Simulation summary

| formula | symmetry | case | functional | remark | result |
|---|---|---|---|---|---|
| m-hafnium dioxide | - | (Ca<sub>Hf</sub>–W<sub>Hf</sub>) defect complex, charge -1, spin 1/2, about C1 symmetry, nucleus: O with 1 W at 1.90 Å, 1 Hf at 2.07 Å and 1 Ca at 2.38 Å, 1.9 Å from the atom with the most spin | HSE06 hybrid DFT | - | a<sub>iso</sub>(¹⁷O) 0.56 MHz; electron–nuclear dipolar coupling constant T for ¹⁷O (A∥ = A<sub>iso</sub> + 2T) -9.60 MHz; spin-up minus spin-down electron count in the atom's Voronoi cell 0.057 electrons; p contribution to the site's PAW-sphere spin magnetisation 0.027 electrons |
| monoclinic ZrO2 | P21/c | Ga on Zr's site next to Ta on Zr's site, charge -1, spin 1/2, about C1 symmetry, nucleus: O with 3 Zr at 2.14 to 2.25 Å and 1 Ta at 2.22 Å, 2.22 Å from the atom with the most spin | PBEsol on HSE06 geometries | - | a<sub>iso</sub>(¹⁷O) 2.84 MHz; electron–nuclear dipolar coupling constant T for ¹⁷O (A∥ = A<sub>iso</sub> + 2T) -1.78 MHz; ¹⁷O C<sub>Q</sub> -1.51 MHz; spin-up minus spin-down electron count in the atom's Voronoi cell 0.032 electrons |
| ordered Hf<sub>0.5</sub>Zr<sub>0.5</sub>O<sub>2</sub> | No. 7 | W<sub>Hf</sub> defect, polar orthorhombic phase, Hf and Zr in alternate (001) planes, charge +1, spin 1/2, about C1 symmetry, nucleus: O with 1 W at 2.03 Å, 1 Hf at 2.09 Å and 1 Zr at 2.20 Å, 2.03 Å from the atom with the most spin | HSE06 hybrid DFT | - | a<sub>iso</sub>(¹⁷O) 1.42 MHz; electron–nuclear dipolar coupling constant T for ¹⁷O (A∥ = A<sub>iso</sub> + 2T) -3.76 MHz; ¹⁷O C<sub>Q</sub> 3.08 MHz; asymmetry parameter of the electric-field-gradient (EFG) tensor 0.86; spin-up minus spin-down electron count in the atom's Voronoi cell 0.025 electrons; p contribution to the site's PAW-sphere spin magnetisation 0.003 electrons |
| α-Al2O3 | R-3c | interstitial Ta, charge -1, spin 1, about C1 symmetry, nucleus: O with 4 Al at 1.82 to 2.14 Å, 3.23 Å from the atom with the most spin | HSE06 hybrid DFT | this charge is never the stable one; the ground state is unsure | a<sub>iso</sub>(¹⁷O) -22.0 MHz; electron–nuclear dipolar coupling constant T for ¹⁷O (A∥ = A<sub>iso</sub> + 2T) -2.34 MHz; ¹⁷O C<sub>Q</sub> 2.45 MHz; asymmetry parameter of the electric-field-gradient (EFG) tensor 0.36; spin-up minus spin-down electron count in the atom's Voronoi cell 0.051 electrons; s-projected spin magnetization within the atom's PAW sphere 0.005 electrons |